Calculated properties

We ran r2SCAN on MnCo2Zn (space group Imm2) and found that its interband ε2 (3 eV) is 16 and its interband ε2 (5 eV) is 6.6.
We ran r2SCAN on Fe3GaAl2 (space group #47) and found that its field gradient Vzz (Ga) is -4.28 ×10²¹ V/m², its field gradient's asymmetry (Ga) is 0.59, its quadrupole coupling size (Ga) is 17.7 MHz, its highest NQR line (Ga) is 9.35 MHz, its field gradient Vzz (Al) is -1.17 ×10²¹ V/m² and its field gradient's asymmetry (Al) is 0.36.
We ran r2SCAN+rVV10 on PbEu2S3 (space group #164) and found that its states at the Fermi level per eV per atom of its element (Pb 6s) is 0.00, its states at the Fermi level per eV per atom of its element (Pb 6p) is 0.005, its states at the Fermi level per eV per atom of its element (Eu 5d) is 0.012, its states at the Fermi level per eV per atom of its element (Eu 4f) is 0.27 and its states at the Fermi level per eV per atom of its element (S 3p) is 0.010.
When C17H16Cl2N2 (space group #2) is calculated with r2SCAN+rVV10 shifted to the HSE06 gap, the refractive index at long wavelengths is 1.81, the electronic permittivity is 3.29, the refractive index at 589 nm is 1.88, the birefringence at long wavelengths is 0.130, the birefringence at 589 nm is 0.156 and the Abbe number is 17.
We ran r2SCAN on Ir5PdAl6 (space group #65) and found that its elastic constant (C44) is 129 GPa, its elastic constant (C55) is 130 GPa and its elastic constant (C66) is 5.1 GPa.
We ran r2SCAN+rVV10 on Cs2TeSe8 (space group #2) and found that its mean Bader charge (Cs) is 0.80 e, its mean Bader charge (Te) is 0.35 e and its mean Bader charge (Se) is -0.24 e.
We ran r2SCAN on ScMg5Pt6 (space group #65) and found that its elastic constant (C11) is 216 GPa, its elastic constant (C12) is 94.3 GPa, its elastic constant (C13) is 113 GPa, its elastic constant (C22) is 216 GPa, its elastic constant (C23) is 113 GPa and its elastic constant (C33) is 181 GPa.
We ran r2SCAN+rVV10 on Rb2ZnSiTe4 (space group I-42m) and found that its electron mass (in the ab plane) is 0.37 m_e and its electron mass (along c) is 0.39 m_e.